DFT results

trigonal InTlS [No. 156] by LDA (remark: doubtful: it includes the strain energy of another functional's geometry) -> energy of mixing from In2S and Tl2S in the P-3m1 structure -4.387 meV/atom